Task: estimate the GFN1-xTB (tight binding) result for Bi2GeTe4 (R-3m).
Answer: lowest optical phonon frequency at Γ (imaginary shown as negative) -149.2 1/cm

Q: What does PET-OMat-S (machine-learned potential) give for CsSbCl6 (caesium hexachloroantimonate) (R-3)?
A: The lowest optical phonon frequency at Γ (imaginary shown as negative) is 21.14 1/cm.